Computed values

CdMg4O5 in I-4m2, +1.6% biaxial strain in the (001) plane by r2SCAN meta-GGA → energy difference ΔE with respect to the unstrained lattice 1.688 meV per atom, avg. in-plane stress (+ = tension) 1.212 GPa
sphalerite ZnTe, (001)-plane biaxial strain: +1.5% by DFT (PBEsol) → energy difference ΔE with respect to the unstrained lattice 2.379 meV per atom, avg. in-plane stress (+ = tension) 0.947 GPa
HfS₂, two-dimensional (2D) nanosheet, both in-plane lattice constants changed by +1.5% by r2SCAN meta-GGA → energy difference ΔE with respect to the unstrained lattice 4.565 meV per atom, avg. in-plane σ_2D (tension > 0) 1.481 N/m
MoW3S8 in Imm2, +2.4% uniaxial strain along [001], other dimensions held by PET-OMAD-S+D3(BJ) (machine-learned potential) → energy difference ΔE with respect to the unstrained lattice 7.203 meV per atom, uniaxial stress (+ tensile, − compressive) 5.756 GPa
AuPb₄ in Ccce, +5.4% [100]/[001] shear strain by EAM (force field) → energy difference ΔE with respect to the unstrained lattice 2.483 meV per atom, shear component of the stress tensor 0.493 GPa
CsPbBr₂Cl in P4/mmm, (110)-plane biaxial strain: +2% by PET-MAD-S 1.6 (machine-learned potential) → energy difference ΔE with respect to the unstrained lattice 3.099 meV per atom, avg. in-plane stress (+ = tension) 0.600 GPa
TiNbAlC in P-3m1, +2.4% uniaxial strain along [1-100] by DFT (PBE) → energy difference ΔE with respect to the unstrained lattice 6.746 meV per atom, uniaxial stress (+ tensile, − compressive) 6.269 GPa
Nd₂NiO₄ in I4/mmm, (110)-plane biaxial strain: +1% by rigid-ion Morse (force field) → energy difference ΔE with respect to the unstrained lattice 2.273 meV per atom, avg. in-plane stress (+ = tension) 2.543 GPa
Sn₃SiO₈ in Cmmm, +3% biaxial strain in (100), no Poisson relaxation by DFT (PBE) (remark: doubtful) → energy difference ΔE with respect to the unstrained lattice 29.76 meV per atom
MnFeNi in I4mm, (001)-plane biaxial strain: +1.5% by MEAM (force field) → energy difference ΔE with respect to the unstrained lattice 2.539 meV per atom, avg. in-plane stress (+ = tension) 2.218 GPa
SiGe in R-3m, +1% biaxial strain in the (0001) plane by Tersoff (force field) → energy difference ΔE with respect to the unstrained lattice 2.613 meV per atom, avg. in-plane stress (+ = tension) 1.941 GPa
Hf3ZrSe8 in C2/m, -1% biaxial strain in the (100) plane by PBE+D3(BJ) → energy difference ΔE with respect to the unstrained lattice 2.225 meV per atom, avg. in-plane stress (+ = tension) -1.443 GPa
GaIn₃O₆ in Cm, (001)-plane biaxial strain: +2.4% by DFT (PBE) → energy difference ΔE with respect to the unstrained lattice 5.554 meV per atom, avg. in-plane stress (+ = tension) 2.940 GPa
Fe₄Co₅Ni in P4/mmm, +3% uniaxial deformation along [100], cell otherwise fixed by EAM (force field) → energy difference ΔE with respect to the unstrained lattice 6.312 meV per atom, uniaxial stress (+ tensile, − compressive) 5.836 GPa
Ag₂PbGeSe₄ in I4̄, under uniaxial strain of +1% in the [110] direction by DFT (PBE) → energy difference ΔE with respect to the unstrained lattice 0.218 meV per atom, uniaxial stress (+ tensile, − compressive) 0.238 GPa
cubic CsCdCl₃, +3% biaxial strain in (001), no Poisson relaxation by PBE+D3 → energy difference ΔE with respect to the unstrained lattice 12.74 meV per atom, avg. in-plane stress (+ = tension) 2.100 GPa
MgSiAs2O8 in Amm2, +2% uniaxial strain along [010] by DFT (PBEsol) → energy difference ΔE with respect to the unstrained lattice 3.338 meV per atom, uniaxial stress (+ tensile, − compressive) 4.954 GPa
In₂GeSiO₇ in Cm, (010)-plane biaxial strain: +2.4% by DFT (PBE) → energy difference ΔE with respect to the unstrained lattice 8.279 meV per atom, avg. in-plane stress (+ = tension) 4.519 GPa
CaMg₂Bi₂ in P3̄m1, under uniaxial strain of +0.5% in the [11̄00] direction by r2SCAN meta-GGA → energy difference ΔE with respect to the unstrained lattice 0.147 meV per atom, uniaxial stress (+ tensile, − compressive) 0.325 GPa
MgBeO₂ in P3m1, +1.5% uniaxial deformation along [11̄00], cell otherwise fixed by SevenNet-0 (machine-learned potential) → energy difference ΔE with respect to the unstrained lattice 1.217 meV per atom, uniaxial stress (+ tensile, − compressive) 2.609 GPa
Al2SnO5 in P-1, +1.6% biaxial strain in the (001) plane, other dimensions held by SevenNet-l3i5 (machine-learned potential) → energy difference ΔE with respect to the unstrained lattice 4.961 meV per atom, avg. in-plane stress (+ = tension) 4.379 GPa
SnSiO₄ in Cmmm, (010)-plane biaxial strain: +0.5% by SevenNet-l3i5 (machine-learned potential) → energy difference ΔE with respect to the unstrained lattice 1.052 meV per atom, avg. in-plane stress (+ = tension) 3.277 GPa
Au in Fm3̄m, (001)-plane biaxial strain: -0.75% by EAM (force field) → energy difference ΔE with respect to the unstrained lattice 0.426 meV per atom, avg. in-plane stress (+ = tension) -0.550 GPa
MgSnSiO₅ in Amm2, under uniaxial strain of +0.8% in the [001] direction by rigid-ion Morse (force field) → energy difference ΔE with respect to the unstrained lattice 0.363 meV per atom, uniaxial stress (+ tensile, − compressive) 1.284 GPa
β-Ge₃N₄ in P6₃/m, (0001)-plane biaxial strain: +2% by PET-OMAD-S (machine-learned potential) → energy difference ΔE with respect to the unstrained lattice 12.07 meV per atom, avg. in-plane stress (+ = tension) 7.598 GPa
Hf₃S₂Se₂Te₂, two-dimensional (2D) nanosheet, both in-plane lattice constants changed by +1% by MACE-MPA-0 (machine-learned potential) → energy difference ΔE with respect to the unstrained lattice 1.639 meV per atom, avg. in-plane σ_2D (tension > 0) 0.624 N/m
cubic BaZrO₃ in Pm3̄m, (111)-plane biaxial strain: -1% by MACE-MPA-0 (machine-learned potential) → energy difference ΔE with respect to the unstrained lattice 2.654 meV per atom, avg. in-plane stress (+ = tension) -2.786 GPa
La₂ScAlO₆ in I4/m, under uniaxial strain of -1% in the [100] direction by MACE-MPA-0+D3(BJ) (machine-learned potential) → energy difference ΔE with respect to the unstrained lattice 0.903 meV per atom, uniaxial stress (+ tensile, − compressive) -2.436 GPa
Ga₂AlP₃ in P3m1, +1.2% [112̄0]/[11̄00] shear strain by PET-OMAD-S (machine-learned potential) → energy difference ΔE with respect to the unstrained lattice 0.458 meV per atom, shear component of the stress tensor 0.592 GPa
BaPtP in P2₁3, under uniaxial strain of -3% in the [111] direction by PET-OMAD-S (machine-learned potential) → energy difference ΔE with respect to the unstrained lattice 6.390 meV per atom, uniaxial stress (+ tensile, − compressive) -2.918 GPa
WO₃ in P1, -2.25% biaxial strain in (001), no Poisson relaxation by DFT (PBE) → energy difference ΔE with respect to the unstrained lattice 11.01 meV per atom, avg. in-plane stress (+ = tension) -4.565 GPa
Be12Ta in I4/mmm, +4.5% biaxial strain in the (100) plane, other dimensions held by DFT (PBEsol) (remark: doubtful) → energy difference ΔE with respect to the unstrained lattice 36.52 meV per atom